Calculated properties

Calculations on TiVO3 (space group No. 161) with PBE+U yield a volume of 10.7 Å³ per atom.
With r2SCAN, we obtain for LiCu5Si2 (space group No. 11) a magnetic moment of 0.00 μB per atom.
With r²SCAN+U, we obtain for NaFe2OF5 (space group No. 26) a largest atomic moment of 3.91 μB, a magnetisation of 0.00 T and a lead of parallel spins over the best other order of -188.9 meV per magnetic atom.
With r²SCAN+rVV10, we obtain for RbMgNbO4 (space group No. 11) a density of 4.13 g/cm³ and a cohesive energy of 5.73 eV/atom.